First-principles data

We ran MACE-MPA-0 (machine-learned potential) on magnesium metasilicate (MgSiO$_3$) (space group No. 161) and found that its shear modulus (Hill average) is 133.8 GPa, its Young's modulus (Hill average) is 332.8 GPa, its elastic constant C11 is 447.0 GPa, its elastic constant C12 is 151.5 GPa, its elastic constant C13 is 99.79 GPa and its elastic constant C33 is 367.5 GPa. Experimentally, MgSiO3 (perovskite) has a shear modulus of 177 GPa (single crystal, aggregate average, Brillouin spectroscopy). Experimentally, MgSiO3 (phase not stated) has a Young's modulus of 90 GPa (ceramic).
When Ni$_4$PtPd$_2$Fe (space group No. 99) (+0.75% axial strain in the [001] direction) is calculated with DFT-r2SCAN, the volume is 13 Å³/atom.